Calculated properties

Calculations on an O atom (bonded to 1 In, 1 Ga and 1 Zn; to 1 In, 1 Ga and 2 Zn without the defect; 2.86 Å from the defect) at an O vacancy (charge 0; the missing O was bonded to 1 In and 2 Zn; nearest metals Zn at 1.4 Å, In at 1.7 Å, Zn at 1.8 Å, In at 3.2 Å and Zn at 3.5 Å) in amorphous InGaZnO4 (cooled at 270 K/ps) with HSE06 on r2SCAN geometries (remark: such values missed their lab check; a learned potential made the glass; the structure isn't a minimum in HSE06; the sign means little, as η is near 1) yield a ¹⁷O C_Q of -5.14 MHz.